Simulation summary

Calculations on ZnI2 adsorbed on the Mo (110) facet with rev-vdW-DF2 (remark: a bond is so stretched that an adsorbate may be little more than its pieces; some starts fell apart, so it may be short-lived) yield a shortest bond from adsorbate Zn to surface Mo of 2.56 Å and a shortest bond from adsorbate I to surface Mo of 2.77 Å.